Computed values

Compound; Space group; Case; Functional; Remark; Result
MoPt2-type VPt2; Immm; +2.4% biaxial strain in the (100) plane; LDA; -; "density of states within about 0.2 eV of the Fermi energy 0.661 states/eV per atom; average Fermi velocity 4.918 10⁵ m/s; strain energy 27.09 meV per atom; direction-averaged in-plane stress σip (positive for tension) 13.30 GPa"
Pt3GeSi; Cmcm; -3% (001) biaxial strain, out-of-plane dimension fixed; PBE; doubtful; "density of states within about 0.2 eV of the Fermi energy 0.319 states/eV per atom; strain energy 37.19 meV per atom"
α-Ti; -; -; LDA (VWN); -; density of states within about 0.2 eV of the Fermi energy 1.093 states/eV per atom
SnPb3; Fm-3m; -; PBE; -; density of states within about 0.2 eV of the Fermi energy 0.564 states/eV per atom
Pb2ZrNbO6; P4/mmm; at 10 GPa; r²SCAN; -; density of states within about 0.2 eV of the Fermi energy 0.337 states/eV per atom
PdNi3GeSi3; Pm; P = 8 GPa; PBEsol; -; density of states within about 0.2 eV of the Fermi energy 0.315 states/eV per atom
In2NP; P3m1; [11-20]–[0001] shear strain: +0.75%; PBEsol; -; "density of states within about 0.2 eV of the Fermi energy 0.127 states/eV per atom; strain energy 0.096 meV per atom; shear stress 0.200 GPa"
Sn2S2SeTe; P3m1; +0.75% biaxial strain in the (0001) plane; PBE+D3(BJ); -; "density of states within about 0.2 eV of the Fermi energy 0.239 states/eV per atom; strain energy 0.823 meV per atom; direction-averaged in-plane stress σip (positive for tension) 0.795 GPa"
lutetium niobium selenide (LuNbSe4); P-6m2; +1% (0001) biaxial strain, out-of-plane dimension fixed; PBE; -; density of states within about 0.2 eV of the Fermi energy 1.108 states/eV per atom
Bi2Pd; I4/mmm; -; PBEsol; -; "density of states within about 0.2 eV of the Fermi energy 0.398 states/eV per atom; average Fermi velocity 9.000 10⁵ m/s"
intermetallic TiMoRu3Co3; P4mm; P = 4 GPa; PBEsol; -; density of states within about 0.2 eV of the Fermi energy 1.116 states/eV per atom
KAu2BN2; I4/mmm; -; WC; -; density of states within about 0.2 eV of the Fermi energy 0.359 states/eV per atom